Computed values

[EAM (force field)] PtFe4 (I4/mmm): volume per atom = 12 Å³/atom
[DFT (PBEsol)] GeS2, 2D sheet, +3% in-plane uniaxial strain perpendicular to the shortest lattice vector: mean distance to the closest neighbouring atom = 2.250 angstrom, thickness d from the bottommost to the topmost atom = 2.822 angstrom, smallest first-neighbour distance of sulfur = 2.243 angstrom, first-shell S bond distance (max.) = 2.265 angstrom, lateral strain ε_lat (in-plane) = 0.143 %
[DFT (r2SCAN)] skutterudite CoAs3 (Im-3) (remark: doubtful: the gap is so narrow that the bands may be crossed or inverted): calculated Eg = 0.1 eV [experimental value: band gap = 0.18 eV (skutterudite, polycrystal, hot-pressed, thermal gap from resistivity)]
[MACE-MPA-0 (machine-learned potential)] Hf5C4N (R-3m) (remark: without LO-TO splitting): highest optical phonon frequency at Γ = 669 cm^-1
[DFT (PBEsol)] wurtzite HgTe (P6_3mc), wurtzite input cell: G_Hill = 13.60 GPa, Young's modulus (Voigt–Reuss–Hill average) = 36.79 GPa, elastic modulus C11 = 60.87 GPa, elastic modulus C12 = 35.64 GPa, elastic modulus C13 = 27.00 GPa, elastic modulus C33 = 72.60 GPa [experimental value: HgTe (F-43m): shear modulus = 14.6 GPa (290 K, Hill average from single-crystal stiffnesses), Young's modulus = 39.4 GPa (290 K, Hill average from single-crystal stiffnesses)]
[DFT-LDA] GaAlSb2 (R3m), (0001) plane strained biaxially by -1% (remark: without LO-TO splitting): highest optical phonon frequency at Γ = 328 cm^-1
[optB88-vdW] Zn6SSe5 (R3): average electron effective mass = 0.10 m_0
[DFT (PBEsol)] TiBiAl2O6 (R3), +4.5% shear, axes [11-20] and [1-100]: max. atomic spin moment ms = 0.813 μB, elastic strain energy = 3.970 meV/atom, τ_shear = 3.680 GPa